Computed values

Formula & Space group & Method & Result \\
\hline
NiFeN & P4/mmm & r²SCAN+SOC & orbital magnetic moment of iron with spins along c 0.018 μB; orbital magnetic moment of iron with spins along the a axis 0.038 μB \\
SrMnP2O8 & #147 & r²SCAN+SOC & orbital magnetic moment of manganese with spins along c -0.016 μB; orbital magnetic moment of manganese with spins along the a axis -0.016 μB \\
Cr3Al & Pm-3n & r²SCAN+SOC & m_orb(Cr) for M ∥ [1 −1 −1] -0.011 μB; m_orb(Cr) for M ∥ [110] -0.010 μB \\
MnSbO2At & #11 & r²SCAN+SOC & m_orb(Mn) for M ∥ [4 1 −1] 0.033 μB; m_orb(At) for M ∥ [4 1 −1] 0.008 μB; m_orb(Mn) for M ∥ [−0.07 1 0.04] 0.031 μB; m_orb(At) for M ∥ [−0.07 1 0.04] 0.010 μB \\